1. Zr10AlCd6Sn in P-31m: vdW-DF-cx theoretical electronic band gap 0.0 eV
2. lithium cesium chromate in F4̄3m, No. 216, (111)-plane biaxial strain: -3%: HSEsol theoretical electronic band gap 4.0 eV